DFT results

| formula | space group | system | functional | remark | result |
|---|---|---|---|---|---|
| Sr4Te3 | R-3m | uniaxial [11-20] strain of +2%, laterally clamped | r²SCAN | - | energy relative to the unstrained cell 2.341 meV/atom; uniaxial stress, positive in tension 0.896 GPa |
| Ta3Ru4Cu | Pmmm | +4.5% strain applied along the [001] axis | MACE-MPA-0 (machine-learned potential) | - | energy relative to the unstrained cell 21.21 meV/atom; uniaxial stress, positive in tension 9.623 GPa |
| CaSiTeO6 | P-6c2 | +3% strain applied along the [0001] axis | GGA-PBEsol | - | energy relative to the unstrained cell 4.741 meV/atom; uniaxial stress, positive in tension 4.172 GPa |
| Ga2Se2Te | I41md | -4.5% biaxial strain in the (110) plane, other dimensions held | GGA-PBEsol | - | energy relative to the unstrained cell 22.12 meV/atom; mean in-plane stress, positive in tension -2.932 GPa |
| RbNa2H3 | Immm | +1.5% strain applied along the [001] axis | r²SCAN | - | energy relative to the unstrained cell 0.399 meV/atom; uniaxial stress, positive in tension 0.458 GPa |
| SrRu2O6 | P-31m | +1.6% isotropic strain within the (10-10) plane | rVV10 | - | energy relative to the unstrained cell 2.367 meV/atom; mean in-plane stress, positive in tension 1.862 GPa |
| SrCaY2Au4Zn4 | C2/m | +1.2% biaxial strain in the (001) plane | HSE | - | energy relative to the unstrained cell 1.827 meV/atom; mean in-plane stress, positive in tension 1.106 GPa |
| GeSi5 | Imm2 | -2.25% strain applied along the [010] axis | GGA-PBEsol | - | energy relative to the unstrained cell 5.185 meV/atom; uniaxial stress, positive in tension -3.627 GPa |
| Au3VSe4 | P-43m | -0.75% isotropic strain within the (110) plane | GGA-PBEsol | - | energy relative to the unstrained cell 0.532 meV/atom; mean in-plane stress, positive in tension -0.440 GPa |
| Li4AgCl5 | R3m | +1% uniaxial strain along [1-100] | r²SCAN | - | energy relative to the unstrained cell 0.132 meV/atom; uniaxial stress, positive in tension 0.199 GPa |
| SrZn2O3 | Immm | -4.5% biaxial strain in the (001) plane, other dimensions held | GGA-PBEsol | - | energy relative to the unstrained cell 51.07 meV/atom; mean in-plane stress, positive in tension -15.62 GPa |
| AgSnSb | F-43m | +2.25% uniaxial strain along [001] | vdW-DF2 | - | energy relative to the unstrained cell 1.797 meV/atom; uniaxial stress, positive in tension 0.906 GPa |
| Sb2Se2Te | R3m | -1% strain applied along the [0001] axis | r²SCAN+D3(BJ) | - | energy relative to the unstrained cell 0.290 meV/atom; uniaxial stress, positive in tension -0.324 GPa |
| HgScAu2Si2 | P-6m2 | +1.5% isotropic strain within the (0001) plane | r²SCAN+SOC | doubtful | energy relative to the unstrained cell 4.932 meV/atom |
| RaAuSeF | P4/nmm | -0.5% biaxial strain in the (110) plane | r²SCAN | - | energy relative to the unstrained cell 0.175 meV/atom; mean in-plane stress, positive in tension -0.247 GPa |
| Sc2AlN3 | P-3m1 | +1.6% biaxial strain in the (0001) plane | GGA-PBEsol | - | energy relative to the unstrained cell 8.373 meV/atom; mean in-plane stress, positive in tension 8.102 GPa |
| B3 magnesium telluride | - | +1% strain applied along the [001] axis | GGA-PBEsol | - | energy relative to the unstrained cell 0.202 meV/atom; uniaxial stress, positive in tension 0.204 GPa |
| ordered Mg0.5Zn0.5O | P4/mmm | -1% strain applied along the [110] axis | LDA | - | energy relative to the unstrained cell 0.715 meV/atom; uniaxial stress, positive in tension -2.360 GPa |
| strontium carbonate (SrCO3) | R3m | -2.25% (11-20) biaxial strain, out-of-plane dimension fixed | GGA-PBEsol | - | energy relative to the unstrained cell 6.334 meV/atom; mean in-plane stress, positive in tension -3.447 GPa |
| Mg6TiO8 | Fm-3m | +1.5% strain applied along the [001] axis | GGA-PBEsol | - | energy relative to the unstrained cell 1.285 meV/atom; uniaxial stress, positive in tension 2.889 GPa |
| β-tin(II) telluride | - | +3% strain applied along the [110] axis | BEEF-vdW | - | energy relative to the unstrained cell 4.465 meV/atom; uniaxial stress, positive in tension 1.404 GPa |
| Pb3Sn2Se4Te | R3m | under +2.25% shear between [0001] and [1-100] | r²SCAN | doubtful: the cells may differ in a second way, such as a distortion that only some of them made, so their differences needn't come from the stated change | energy relative to the unstrained cell 0.268 meV/atom; shear stress 0.645 GPa |
| TiSiC2 | P63mc | -4.5% (10-10) biaxial strain, out-of-plane dimension fixed | MACE-MPA-0 (machine-learned potential) | - | energy relative to the unstrained cell 57.95 meV/atom; mean in-plane stress, positive in tension -20.61 GPa |
| Mg2C3 | C2/m | +3.6% uniaxial strain along [001] | r²SCAN | - | energy relative to the unstrained cell 3.420 meV/atom; uniaxial stress, positive in tension 2.838 GPa |